Relaxed structures from a DFT study of these cases:
- the reaction NiCl2* + NH3(g) → NiCl2(NH3)* at a top Ni atom (originally bonded to 5 O) on bare NiO(100)
- the reaction NiCl2(NH3)* + 2 H* (on O) → Ni vacancy holding 2 H + NiCl2(NH3)(g) at a top Ni atom (originally bonded to 5 O) on bare NiO(100)
- the reaction Ni* + 2 HCl(g) + NH3(g) → Ni vacancy holding 2 H + NiCl2(NH3)(g) at a top Ni atom (originally bonded to 5 O) on bare NiO(100)
- the etch reaction NiO(s) + 2 HCl(g) + NH3(g) → NiCl2(NH3)(g) + H2O(g) of bulk NiO (Fm-3m)
- a top Ni atom (originally bonded to 5 O) carrying 2 Cl (the surface has 2 H on its O atoms) on bare NiO(100)
- a top Ni atom (originally bonded to 5 O) carrying 2 Cl and 1 NH3 (the surface has 2 H on its O atoms) on bare NiO(100)

They can include metastable forms and reference structures, such as a clean host or a free molecule. Learned potentials proposed many of the starting structures, and made any amorphous part.

A slab (Cl2H5NNi80O80), relaxed in r2SCAN+rVV10 with the first 64 atoms held:
168
Lattice="11.7531 0 0 2.9383 11.7208 0 0 0 27.5" pbc="T T F"
O 0 0.001 6
O 2.938 0.001 6
O 5.876 0.001 6
O 8.815 0.001 6
Ni 1.469 1.471 6.013
Ni 4.407 1.471 6.012
Ni 7.346 1.471 6.012
Ni 10.284 1.471 6.012
O 2.938 2.932 6
O 5.876 2.932 6
O 8.815 2.932 6
O 11.753 2.932 6
Ni 1.469 4.401 6.013
Ni 4.407 4.401 6.013
Ni 7.346 4.401 6.013
Ni 10.284 4.401 6.013
O 2.938 5.862 6
O 5.876 5.862 6
O 8.815 5.862 6
O 11.753 5.862 6
Ni 4.407 7.331 6.013
Ni 7.346 7.331 6.013
Ni 10.284 7.331 6.013
Ni 13.222 7.331 6.013
O 2.938 8.792 6
O 5.877 8.792 6
O 8.815 8.792 6
O 11.753 8.792 6
Ni 4.407 10.261 6.013
Ni 7.346 10.261 6.013
Ni 10.284 10.261 6.013
Ni 13.222 10.261 6.013
Ni 2.938 2.915 8.049
Ni 5.877 2.915 8.049
Ni 8.815 2.915 8.049
Ni 11.753 2.915 8.049
Ni 2.938 5.845 8.049
Ni 5.877 5.845 8.049
Ni 8.815 5.845 8.049
Ni 11.753 5.845 8.049
Ni 2.938 8.775 8.049
Ni 5.877 8.775 8.049
Ni 8.815 8.775 8.049
Ni 11.753 8.775 8.049
Ni 2.938 11.705 8.049
Ni 5.876 11.705 8.049
Ni 8.815 11.705 8.049
Ni 11.753 11.705 8.049
O 1.469 1.448 8.062
O 4.407 1.448 8.061
O 7.346 1.448 8.061
O 10.284 1.448 8.062
O 1.469 4.378 8.062
O 4.407 4.378 8.062
O 7.346 4.378 8.062
O 10.284 4.378 8.062
O 4.407 7.308 8.062
O 7.346 7.308 8.062
O 10.284 7.308 8.062
O 13.222 7.308 8.062
O 4.407 10.238 8.062
O 7.346 10.238 8.062
O 10.284 10.238 8.062
O 13.222 10.238 8.062
Ni 1.468 1.44 10.124
Ni 4.408 1.443 10.124
Ni 7.346 1.442 10.123
Ni 10.286 1.441 10.126
O 2.942 2.909 10.129
O 5.876 2.911 10.129
O 8.815 2.908 10.128
O 11.755 2.909 10.129
Ni 1.473 4.377 10.137
Ni 4.403 4.379 10.145
Ni 7.343 4.376 10.134
Ni 10.282 4.373 10.125
O 5.882 5.825 10.135
O 8.81 5.839 10.13
O 11.753 5.838 10.13
Ni 4.407 7.3 10.126
Ni 7.339 7.307 10.132
Ni 10.284 7.302 10.127
Ni 13.227 7.296 10.145
O 2.93 8.771 10.136
O 5.884 8.773 10.138
O 8.818 8.767 10.126
O 11.761 8.763 10.131
Ni 4.411 10.224 10.133
Ni 7.341 10.228 10.133
Ni 10.286 10.231 10.123
Ni 13.227 10.227 10.135
O 2.938 11.693 10.13
O 5.873 11.698 10.126
O 8.814 11.698 10.123
O 11.755 11.697 10.127
O 2.927 5.827 10.151
O 4.407 7.29 12.118
O 1.46 1.429 12.185
O 4.411 1.436 12.187
O 7.356 1.434 12.185
O 10.282 1.432 12.192
Ni 2.932 2.897 12.198
Ni 5.879 2.902 12.198
Ni 8.811 2.898 12.2
Ni 11.75 2.897 12.2
O 1.477 4.375 12.214
O 7.33 4.383 12.219
O 10.271 4.357 12.187
Ni 8.806 5.83 12.21
Ni 11.748 5.821 12.2
Ni 5.839 5.864 12.214
O 7.343 7.305 12.201
O 10.279 7.296 12.189
Ni 2.972 8.714 12.212
Ni 8.82 8.77 12.195
Ni 11.76 8.759 12.205
O 4.411 10.222 12.202
O 7.349 10.23 12.196
O 10.29 10.235 12.184
O 13.243 10.21 12.223
Ni 2.938 11.68 12.209
Ni 5.884 11.692 12.195
Ni 8.819 11.694 12.197
Ni 11.76 11.686 12.198
O 4.401 4.373 12.259
Ni 2.968 5.858 12.283
O 13.231 7.286 12.256
Ni 5.852 8.734 12.274
Ni 1.458 1.412 14.235
Ni 4.414 1.411 14.236
Ni 7.349 1.405 14.235
Ni 10.286 1.416 14.241
O 2.9 2.832 14.223
O 5.904 2.851 14.221
O 11.729 2.873 14.25
Ni 10.268 4.338 14.237
O 11.69 5.777 14.226
Ni 10.277 7.273 14.239
Ni 7.419 7.359 14.229
O 11.728 8.773 14.226
Ni 10.286 10.217 14.233
Ni 4.49 10.276 14.229
O 5.888 11.717 14.25
O 8.82 2.869 14.257
Ni 4.374 4.202 14.325
Ni 1.414 4.293 14.254
Ni 7.394 4.282 14.269
O 6.048 5.83 14.266
O 8.813 5.814 14.26
Ni 13.081 7.239 14.324
O 8.862 8.757 14.251
O 2.953 8.92 14.269
O 5.997 8.866 14.341
Ni 7.392 10.251 14.253
Ni 13.168 10.263 14.277
O 2.935 11.689 14.264
O 8.834 11.689 14.252
O 11.75 11.687 14.255
O 2.826 5.719 14.379
H 5.352 6.179 14.837
H 3.283 8.233 14.861
H 5.207 8.071 15.707
Ni 3.287 6.149 16.205
N 4.723 7.577 16.506
Cl 4.487 4.328 16.71
Cl 13.226 7.373 16.722
H 5.452 7.143 17.068
H 4.298 8.297 17.085

A slab (Cl2H5NNi80O80), relaxed in r2SCAN+rVV10 with the first 64 atoms held:
168
Lattice="11.7531 0 0 2.9383 11.7208 0 0 0 27.5" pbc="T T F"
O 0 0.001 6
O 2.938 0.001 6
O 5.876 0.001 6
O 8.815 0.001 6
Ni 1.469 1.471 6.013
Ni 4.407 1.471 6.012
Ni 7.346 1.471 6.012
Ni 10.284 1.471 6.012
O 2.938 2.932 6
O 5.876 2.932 6
O 8.815 2.932 6
O 11.753 2.932 6
Ni 1.469 4.401 6.013
Ni 4.407 4.401 6.013
Ni 7.346 4.401 6.013
Ni 10.284 4.401 6.013
O 2.938 5.862 6
O 5.876 5.862 6
O 8.815 5.862 6
O 11.753 5.862 6
Ni 4.407 7.331 6.013
Ni 7.346 7.331 6.013
Ni 10.284 7.331 6.013
Ni 13.222 7.331 6.013
O 2.938 8.792 6
O 5.877 8.792 6
O 8.815 8.792 6
O 11.753 8.792 6
Ni 4.407 10.261 6.013
Ni 7.346 10.261 6.013
Ni 10.284 10.261 6.013
Ni 13.222 10.261 6.013
Ni 2.938 2.915 8.049
Ni 5.877 2.915 8.049
Ni 8.815 2.915 8.049
Ni 11.753 2.915 8.049
Ni 2.938 5.845 8.049
Ni 5.877 5.845 8.049
Ni 8.815 5.845 8.049
Ni 11.753 5.845 8.049
Ni 2.938 8.775 8.049
Ni 5.877 8.775 8.049
Ni 8.815 8.775 8.049
Ni 11.753 8.775 8.049
Ni 2.938 11.705 8.049
Ni 5.876 11.705 8.049
Ni 8.815 11.705 8.049
Ni 11.753 11.705 8.049
O 1.469 1.448 8.062
O 4.407 1.448 8.061
O 7.346 1.448 8.061
O 10.284 1.448 8.062
O 1.469 4.378 8.062
O 4.407 4.378 8.062
O 7.346 4.378 8.062
O 10.284 4.378 8.062
O 4.407 7.308 8.062
O 7.346 7.308 8.062
O 10.284 7.308 8.062
O 13.222 7.308 8.062
O 4.407 10.238 8.062
O 7.346 10.238 8.062
O 10.284 10.238 8.062
O 13.222 10.238 8.062
Ni 1.467 1.44 10.125
Ni 4.409 1.442 10.123
Ni 7.347 1.443 10.125
Ni 10.284 1.44 10.128
O 2.944 2.907 10.127
O 5.877 2.913 10.132
O 8.816 2.908 10.131
O 11.752 2.905 10.131
Ni 1.471 4.373 10.128
Ni 4.404 4.379 10.145
Ni 7.342 4.377 10.137
Ni 10.281 4.374 10.125
O 2.925 5.826 10.149
O 5.881 5.826 10.137
O 8.809 5.838 10.132
O 11.75 5.839 10.128
Ni 4.406 7.3 10.123
Ni 7.34 7.307 10.133
Ni 10.283 7.303 10.127
Ni 13.227 7.296 10.144
O 2.93 8.772 10.138
O 5.885 8.773 10.133
O 8.821 8.766 10.125
O 11.763 8.763 10.134
Ni 4.41 10.224 10.133
Ni 7.344 10.23 10.129
Ni 10.288 10.231 10.124
Ni 13.228 10.227 10.139
O 2.934 11.694 10.133
O 5.87 11.7 10.125
O 8.817 11.701 10.122
O 11.757 11.696 10.13
O 4.399 7.285 12.112
O 1.453 1.434 12.188
O 4.41 1.437 12.186
O 7.357 1.438 12.188
O 10.283 1.434 12.201
Ni 2.937 2.894 12.195
Ni 5.878 2.907 12.203
Ni 8.808 2.901 12.205
Ni 11.744 2.891 12.204
O 1.467 4.365 12.184
O 7.328 4.39 12.229
O 10.277 4.354 12.191
Ni 8.802 5.834 12.213
Ni 11.745 5.827 12.196
Ni 5.833 5.872 12.222
O 7.342 7.3 12.201
O 10.278 7.296 12.19
Ni 2.979 8.709 12.219
Ni 8.82 8.77 12.195
Ni 11.763 8.758 12.21
O 4.41 10.225 12.203
O 7.36 10.239 12.181
O 10.297 10.236 12.185
O 13.252 10.204 12.234
Ni 2.94 11.674 12.216
Ni 5.886 11.69 12.194
Ni 8.824 11.696 12.197
Ni 11.763 11.684 12.202
O 4.399 4.376 12.255
Ni 2.964 5.855 12.271
O 13.232 7.281 12.254
Ni 5.857 8.738 12.261
Ni 1.468 1.388 14.229
Ni 4.419 1.414 14.235
Ni 7.349 1.409 14.238
Ni 10.282 1.405 14.245
O 2.904 2.833 14.227
O 5.906 2.861 14.227
Ni 1.411 4.289 14.19
Ni 10.251 4.351 14.232
O 11.691 5.781 14.228
Ni 10.275 7.281 14.239
Ni 7.388 7.372 14.237
O 8.864 8.757 14.245
O 11.736 8.774 14.231
Ni 4.506 10.234 14.235
Ni 7.394 10.247 14.241
Ni 10.288 10.215 14.235
O 5.89 11.715 14.244
O 8.821 2.875 14.264
O 11.724 2.869 14.308
Ni 4.387 4.24 14.332
Ni 7.387 4.296 14.279
O 5.984 5.818 14.288
O 8.802 5.819 14.264
Ni 13.113 7.255 14.332
O 2.944 8.855 14.29
O 6.009 8.874 14.283
Ni 13.179 10.255 14.287
O 2.94 11.675 14.273
O 8.84 11.693 14.252
O 11.756 11.685 14.258
O 2.811 5.702 14.384
H 5.382 6.27 14.895
H 3.378 8.242 14.899
H 12.42 3.567 16.201
Ni 2.612 5.487 16.3
Cl 4.487 4.348 16.738
Cl 13.214 7.358 16.754
N 1.243 4.078 16.883
H 1.765 3.381 17.407
H 12.354 4.552 17.513

A slab (Cl2H5NNi80O80), relaxed in r2SCAN+rVV10 with the first 64 atoms held:
168
Lattice="11.7531 0 0 2.9383 11.7208 0 0 0 27.5" pbc="T T F"
O 0 0.001 6
O 2.938 0.001 6
O 5.876 0.001 6
O 8.815 0.001 6
Ni 1.469 1.471 6.013
Ni 4.407 1.471 6.012
Ni 7.346 1.471 6.012
Ni 10.284 1.471 6.012
O 2.938 2.932 6
O 5.876 2.932 6
O 8.815 2.932 6
O 11.753 2.932 6
Ni 1.469 4.401 6.013
Ni 4.407 4.401 6.013
Ni 7.346 4.401 6.013
Ni 10.284 4.401 6.013
O 2.938 5.862 6
O 5.876 5.862 6
O 8.815 5.862 6
O 11.753 5.862 6
Ni 4.407 7.331 6.013
Ni 7.346 7.331 6.013
Ni 10.284 7.331 6.013
Ni 13.222 7.331 6.013
O 2.938 8.792 6
O 5.877 8.792 6
O 8.815 8.792 6
O 11.753 8.792 6
Ni 4.407 10.261 6.013
Ni 7.346 10.261 6.013
Ni 10.284 10.261 6.013
Ni 13.222 10.261 6.013
Ni 2.938 2.915 8.049
Ni 5.877 2.915 8.049
Ni 8.815 2.915 8.049
Ni 11.753 2.915 8.049
Ni 2.938 5.845 8.049
Ni 5.877 5.845 8.049
Ni 8.815 5.845 8.049
Ni 11.753 5.845 8.049
Ni 2.938 8.775 8.049
Ni 5.877 8.775 8.049
Ni 8.815 8.775 8.049
Ni 11.753 8.775 8.049
Ni 2.938 11.705 8.049
Ni 5.876 11.705 8.049
Ni 8.815 11.705 8.049
Ni 11.753 11.705 8.049
O 1.469 1.448 8.062
O 4.407 1.448 8.061
O 7.346 1.448 8.061
O 10.284 1.448 8.062
O 1.469 4.378 8.062
O 4.407 4.378 8.062
O 7.346 4.378 8.062
O 10.284 4.378 8.062
O 4.407 7.308 8.062
O 7.346 7.308 8.062
O 10.284 7.308 8.062
O 13.222 7.308 8.062
O 4.407 10.238 8.062
O 7.346 10.238 8.062
O 10.284 10.238 8.062
O 13.222 10.238 8.062
Ni 1.467 1.44 10.125
Ni 4.41 1.442 10.123
Ni 7.347 1.443 10.125
Ni 10.285 1.439 10.128
O 2.938 2.908 10.127
O 5.872 2.913 10.132
O 8.81 2.91 10.131
O 11.747 2.906 10.13
Ni 1.471 4.374 10.128
Ni 4.404 4.379 10.146
Ni 7.342 4.377 10.138
Ni 10.281 4.374 10.126
O 2.93 5.827 10.149
O 5.886 5.824 10.137
O 8.814 5.838 10.132
O 11.755 5.838 10.129
Ni 4.406 7.3 10.124
Ni 7.339 7.306 10.133
Ni 10.283 7.303 10.127
Ni 13.227 7.296 10.144
O 2.923 8.773 10.138
O 5.88 8.772 10.133
O 8.815 8.768 10.125
O 11.759 8.763 10.133
Ni 4.411 10.224 10.133
Ni 7.343 10.23 10.129
Ni 10.288 10.231 10.124
Ni 13.228 10.227 10.139
O 2.941 11.693 10.132
O 5.876 11.7 10.126
O 8.823 11.7 10.123
O 11.762 11.695 10.131
O 4.4 7.285 12.112
O 1.456 1.434 12.187
O 4.413 1.438 12.186
O 7.36 1.436 12.188
O 10.286 1.436 12.2
Ni 2.937 2.894 12.195
Ni 5.878 2.907 12.203
Ni 8.808 2.901 12.205
Ni 11.744 2.891 12.203
O 1.465 4.365 12.185
O 7.325 4.389 12.23
O 10.275 4.356 12.191
Ni 8.802 5.834 12.213
Ni 11.745 5.828 12.197
Ni 5.833 5.872 12.222
O 7.345 7.3 12.202
O 10.28 7.297 12.19
Ni 2.979 8.709 12.219
Ni 8.819 8.77 12.195
Ni 11.762 8.758 12.21
O 4.408 10.223 12.203
O 7.359 10.24 12.182
O 10.294 10.234 12.186
O 13.248 10.205 12.234
Ni 2.94 11.674 12.216
Ni 5.886 11.69 12.194
Ni 8.824 11.696 12.197
Ni 11.763 11.684 12.202
O 4.396 4.377 12.256
Ni 2.963 5.855 12.271
O 13.234 7.281 12.255
Ni 5.856 8.738 12.261
Ni 1.468 1.388 14.228
Ni 4.419 1.414 14.235
Ni 7.349 1.41 14.237
Ni 10.282 1.405 14.244
O 2.906 2.832 14.225
O 5.904 2.86 14.227
Ni 1.411 4.289 14.19
Ni 10.252 4.351 14.232
O 11.69 5.784 14.229
Ni 10.275 7.281 14.24
Ni 7.387 7.372 14.237
O 8.863 8.757 14.246
O 11.734 8.774 14.232
Ni 4.506 10.235 14.235
Ni 7.393 10.247 14.242
Ni 10.288 10.216 14.235
O 5.891 11.715 14.244
O 8.82 2.875 14.264
O 11.726 2.869 14.308
Ni 4.387 4.24 14.332
Ni 7.387 4.296 14.279
O 5.983 5.819 14.289
O 8.801 5.821 14.265
Ni 13.113 7.255 14.332
O 2.942 8.855 14.29
O 6.01 8.873 14.283
Ni 13.179 10.255 14.288
O 2.941 11.675 14.272
O 8.838 11.693 14.252
O 11.755 11.684 14.258
O 2.811 5.701 14.384
H 5.379 6.273 14.892
H 3.375 8.244 14.902
H 12.423 3.562 16.2
Ni 2.61 5.487 16.3
Cl 4.479 4.34 16.739
Cl 13.22 7.365 16.753
N 1.219 4.101 16.883
H 1.715 3.425 17.458
H 12.305 4.601 17.465

A slab (Cl2H5NNi80O80), relaxed in r2SCAN+rVV10 with the first 64 atoms held:
168
Lattice="11.7531 0 0 2.9383 11.7208 0 0 0 27.5" pbc="T T F"
O 0 0.001 6
O 2.938 0.001 6
O 5.876 0.001 6
O 8.815 0.001 6
Ni 1.469 1.471 6.013
Ni 4.407 1.471 6.012
Ni 7.346 1.471 6.012
Ni 10.284 1.471 6.012
O 2.938 2.932 6
O 5.876 2.932 6
O 8.815 2.932 6
O 11.753 2.932 6
Ni 1.469 4.401 6.013
Ni 4.407 4.401 6.013
Ni 7.346 4.401 6.013
Ni 10.284 4.401 6.013
O 2.938 5.862 6
O 5.876 5.862 6
O 8.815 5.862 6
O 11.753 5.862 6
Ni 4.407 7.331 6.013
Ni 7.346 7.331 6.013
Ni 10.284 7.331 6.013
Ni 13.222 7.331 6.013
O 2.938 8.792 6
O 5.877 8.792 6
O 8.815 8.792 6
O 11.753 8.792 6
Ni 4.407 10.261 6.013
Ni 7.346 10.261 6.013
Ni 10.284 10.261 6.013
Ni 13.222 10.261 6.013
Ni 2.938 2.915 8.049
Ni 5.877 2.915 8.049
Ni 8.815 2.915 8.049
Ni 11.753 2.915 8.049
Ni 2.938 5.845 8.049
Ni 5.877 5.845 8.049
Ni 8.815 5.845 8.049
Ni 11.753 5.845 8.049
Ni 2.938 8.775 8.049
Ni 5.877 8.775 8.049
Ni 8.815 8.775 8.049
Ni 11.753 8.775 8.049
Ni 2.938 11.705 8.049
Ni 5.876 11.705 8.049
Ni 8.815 11.705 8.049
Ni 11.753 11.705 8.049
O 1.469 1.448 8.062
O 4.407 1.448 8.061
O 7.346 1.448 8.061
O 10.284 1.448 8.062
O 1.469 4.378 8.062
O 4.407 4.378 8.062
O 7.346 4.378 8.062
O 10.284 4.378 8.062
O 4.407 7.308 8.062
O 7.346 7.308 8.062
O 10.284 7.308 8.062
O 13.222 7.308 8.062
O 4.407 10.238 8.062
O 7.346 10.238 8.062
O 10.284 10.238 8.062
O 13.222 10.238 8.062
Ni 1.473 1.438 10.134
Ni 4.403 1.443 10.136
Ni 7.342 1.445 10.129
Ni 10.288 1.438 10.128
O 2.943 2.907 10.136
O 5.871 2.91 10.139
O 8.814 2.906 10.129
O 11.756 2.903 10.127
Ni 1.473 4.372 10.131
Ni 4.406 4.375 10.147
Ni 7.342 4.371 10.137
Ni 10.285 4.367 10.122
O 2.934 5.824 10.129
O 5.887 5.824 10.14
O 8.813 5.837 10.128
O 11.748 5.833 10.118
Ni 4.407 7.3 10.118
Ni 7.343 7.301 10.132
Ni 10.283 7.302 10.122
Ni 13.225 7.301 10.114
O 2.935 8.778 10.131
O 5.887 8.778 10.141
O 8.812 8.769 10.127
O 11.748 8.772 10.121
Ni 4.408 10.228 10.148
Ni 7.341 10.233 10.14
Ni 10.283 10.237 10.122
Ni 13.227 10.23 10.132
O 2.945 11.694 10.135
O 5.875 11.693 10.14
O 8.812 11.699 10.131
O 11.752 11.7 10.127
O 4.423 7.29 12.103
O 13.195 7.295 12.144
O 1.471 1.429 12.203
O 4.405 1.436 12.207
O 7.346 1.444 12.198
O 10.288 1.432 12.193
Ni 2.938 2.904 12.219
Ni 5.869 2.913 12.229
Ni 8.818 2.892 12.2
Ni 11.761 2.889 12.205
O 1.47 4.369 12.196
O 7.339 4.382 12.217
O 10.286 4.354 12.187
Ni 8.822 5.818 12.199
Ni 11.749 5.814 12.186
Ni 2.964 5.866 12.229
Ni 5.841 5.859 12.228
O 7.343 7.295 12.204
O 10.288 7.298 12.183
Ni 2.968 8.712 12.231
Ni 5.844 8.723 12.227
Ni 8.822 8.77 12.198
Ni 11.748 8.774 12.189
O 7.339 10.211 12.223
O 10.284 10.24 12.188
O 13.222 10.221 12.198
Ni 2.944 11.675 12.218
Ni 5.872 11.676 12.236
Ni 8.813 11.701 12.203
Ni 11.758 11.695 12.203
O 4.41 4.378 12.263
O 4.415 10.207 12.263
Ni 13.122 7.273 14.138
Ni 7.349 1.422 14.248
Ni 10.295 1.405 14.245
Ni 1.45 4.327 14.243
Ni 10.309 4.322 14.235
O 2.831 5.818 14.24
Ni 7.529 7.278 14.226
Ni 10.309 7.275 14.23
O 2.824 8.753 14.25
Ni 10.306 10.23 14.237
Ni 13.201 10.223 14.245
Ni 1.473 1.403 14.256
Ni 4.402 1.44 14.258
O 2.919 2.877 14.262
O 5.87 2.891 14.272
O 8.842 2.857 14.257
O 11.758 2.87 14.26
Ni 7.429 4.264 14.263
Ni 4.336 4.351 14.348
O 6.143 5.79 14.335
O 8.89 5.794 14.251
O 11.732 5.798 14.257
O 6.145 8.772 14.332
O 8.89 8.769 14.253
O 11.73 8.758 14.266
Ni 7.43 10.296 14.271
O 5.875 11.679 14.278
O 8.837 11.71 14.26
O 11.754 11.686 14.258
O 14.678 11.682 14.26
Ni 4.34 10.212 14.354
H 5.708 5.919 15.204
H 5.708 8.642 15.2
Ni 3.437 7.28 15.513
H 12.839 8.026 16.598
Cl 4.392 5.407 16.668
Cl 4.413 9.173 16.666
N 13.547 7.317 16.783
H 13.082 6.419 16.877
H 2.229 7.543 17.674
